Compound  Symmetry  Theory  Mean atomic volume [A^3/atom]
Tb2Fe17C  C2/m  r2SCAN  13.3